formula  symmetry  lab value  method  result
IrPt2Sb6  P-31m, #162  -  DFT (r2SCAN)  free-carrier plasma energy without interband screening 3.06 eV; smallest principal Drude plasma energy ħω_p 2.71 eV; lowest plasmon energy 16.49 eV; solar absorptance of an opaque sample 46 %; daylight transmission at 10 nm thickness 12 %; width of the photon-energy range with hyperbolic dispersion 0.00 eV
SnS2  P63/mmc  SnS2 (P-3m1): band gap = 2.17 eV  DFT (r2SCAN)  r2SCAN-calculated gap in the absence of spin-orbit effects 1.73 eV